HSE06 run on RbCsAg3AuAs2 in Cm, on the lattice of RbCsAg3AuP2 finished: theoretical minimum direct band gap = 1.534 eV
PET-OMat-S+D3(BJ) (machine-learned potential) run on Sn3PtS6Se2 in P3m1, +2.4% uniaxial strain along [11-20], other dimensions held finished: frequency of the lowest Γ-point optical mode (negative values denote imaginary frequencies) = 12.07 cm⁻¹
WC run on Ca5NbO6 in C2/m (remark: doubtful: a missing or small moment may come from starting with too little spin, or none) finished: DOS within ~0.4 eV of EF = 0.492 states/eV per atom
PBEsol run on Sc4Se5S in Pm (remark: doubtful) finished: average electron effective mass = 0.72 m₀
r²SCAN run on Cd2SnGeP4 in I-4, +3.6% biaxial strain in the (100) plane finished: volume = 25 Å3/atom
r²SCAN run on RbKTl2S2 in Pm finished: volume = 33 Å3/atom
MS-PBEl run on MnAu5 in P-62m, +2.25% shear strain between [0001] and [1-100] finished: DOS within ~0.2 eV of EF = 0.348 states/eV per atom, spin polarization ratio near the Fermi energy = -18.33 %, maximum spin magnetic moment on a single atom = 4.250 μB
HSE06 run on BaNiO3 in P63mc, +2% biaxial strain in the (0001) plane finished: theoretical VBM–CBM gap = 3.2 eV
PET-MAD-S 1.6 (machine-learned potential) run on Fr3Cs3H2Cl4 in C2/m finished: frequency of the lowest Γ-point optical mode (negative values denote imaginary frequencies) = 24.04 cm⁻¹
HSE06 run on SbGa3N3As in P3m1 finished: theoretical VBM–CBM gap = 0.0 eV
GAM run on NaAlS2 in P-4m2 finished: average electron effective mass = 0.31 m₀
r²SCAN run on Ca4TeO3 in Pm-3m finished: average electron effective mass = 0.48 m₀
LDA run on Ba2ZnWSe6 in Fm-3m (remark: doubtful: it includes the strain energy of another functional's geometry) finished: ΔHf = -0.9 eV/atom
rVV10 run on beta-As2Te3, +0.8% biaxial strain in the (0001) plane finished: E_strained − E_unstrained = 0.846 meV atom⁻¹, mean in-plane normal stress in the tension-positive convention = 0.569 GPa
PET-OMat-S (machine-learned potential) run on Al2CTe in P-4m2 finished: largest normal-mode wavenumber at the simulation cell's Brillouin-zone center = 609.0 cm⁻¹
PET-OMat-S (machine-learned potential) run on NbV2 in Fd-3m finished: GH = 39.21 GPa, Hill-averaged Young's modulus = 109.1 GPa, elastic stiffness coefficient c11 = 222.9 GPa, elastic stiffness coefficient c12 = 140.5 GPa, elastic stiffness coefficient c44 = 37.93 GPa, polycrystalline Poisson's ratio ν (Hill average) = 0.392
HSE06 run on In3Al2N2As3 in R3m, on the lattice of In3Al2N2P3 finished: DOS within ~0.2 eV of EF = 0.053 states/eV per atom
LDA run on Y2Fe2BC in Imma finished: DOS within ~0.4 eV of EF = 0.954 states/eV per atom
PBEsol run on CoAl5 in P4/mmm finished: frequency of the lowest Γ-point optical mode (negative values denote imaginary frequencies) = 75.31 cm⁻¹, ab-plane electron-phonon resistivity at 300 K = 6.836 μΩ-cm, phonon resistivity ρph parallel to c at T = 300 K = 11.97 μΩ-cm, electron-phonon coupling strength λ = 0.319, electron MFP at 300 K = 13.32 nm
PBEsol run on Ag4Al in Immm, at 15 GPa finished: volume = 15 Å3/atom
TPSS run on Sr2HFCl2 in P-4m2 (remark: doubtful) finished: hole eff. mass (directional harmonic avg.) = 1.829 m₀
r²SCAN run on InAl3N4 in P3m1, +1% uniaxial strain along [0001] finished: volume = 12 Å3/atom
r²SCAN run on α-Si3N4, +4.5% biaxial strain in the (11-20) plane finished: lattice constant a = 7.967 angstrom, lattice parameter c = 5.872 angstrom, crystal density = 2.996 g cm⁻³, mean nearest-neighbor separation = 1.752 angstrom, shortest N–X distance (X in the first shell) = 1.738 angstrom, longest N bond length in the first coordination shell = 1.804 angstrom; vs lab value: unstrained Si3N4 (hexagonal, P31c): a = 7.748, c = 5.618 Å (298 K, hexagonal form with the longer c axis); unstrained Si3N4 (α, P31c): density 3.18 g/cm³ (ceramic, sintered)
PBEsol run on Zr3W2 in I4/mmm finished: ΔHf = 0.2 eV/atom